r2SCAN meta-GGA gives Rh(BF₄)F₂ [I4/mcm] (remark: the magnetic order is undecided) a magnetic moment of 0.30 μB/atom. r2SCAN meta-GGA predicts that Ca₂MnAl₃ [R3̄m] has a magnetic moment of 0.00 μB/atom. r2SCAN meta-GGA predicts that GeTcO₄ [P2₁/c] has a magnetic moment of 0.00 μB/atom. r2SCAN meta-GGA predicts that Ti2ReAl [Cmcm] has a magnetic moment of 0.00 μB/atom. When LaCoO3 (perovskite, pseudocubic) is measured, the saturation moment per atom is 0.7 μB (10 K, per Co, at 25 kOe in plane; epitaxial film, tensile-strained on SrTiO3/Si(100), SQUID magnetometry). r2SCAN+U predicts that LaCoO3 [Pnma] has a magnetic moment of 0.40 μB/atom. r2SCAN meta-GGA predicts that Sr₃SnOS₄ [I4̄3m] has a magnetic moment of 0.00 μB/atom. r2SCAN meta-GGA gives ScTiN₂ [R3̄m] a magnetic moment of 0.00 μB/atom. r2SCAN meta-GGA gives TiNbCrMnNi [Cm] (remark: the magnetic order is undecided) a magnetic moment of 0.00 μB/atom. r2SCAN meta-GGA gives cubic CsGeI3 [Pm-3m] a magnetic moment of 0.00 μB/atom. r2SCAN meta-GGA predicts that monocalcium aluminate [Cmcm] has a magnetic moment of 0.00 μB/atom. r2SCAN meta-GGA gives beryllium aluminate [Fd3̄m] a magnetic moment of 0.00 μB/atom. r2SCAN meta-GGA gives La₂Pd₃Pb₅ [Cmc2₁] a magnetic moment of 0.00 μB/atom.